DFT results

SnPb₂Se₂Te(100) surface (Immm), 8.7 Å film | PET-OMat-S (machine-learned potential) | surface energy: 0.2 J m-2